Simulation summary

Compound	Symmetry	Case	Theory	Remark	Isotropic ⁴⁷Ti hyperfine coupling a [MHz]
monoclinic ZrO2	P21/c, monoclinic	Ti_Zr-Si_Zr, charge -1, spin 1/2, about C1 symmetry, nucleus: Ti with 7 O at 2.01 to 2.37 Å and 1 Si at 2.84 Å, part of the defect and with the most spin	DD-PBE0 on HSE06 geometries	transition-metal guests' couplings missed their lab check; much of the isotropic part may be the PAW potential's error; the orbital term is left out, and may be large	43.7